Formula & Space group & Method & Calculated least direct gap [eV] \\
\hline
CsF6MnZn & No. 74 & r2SCAN+U & 1.76 \\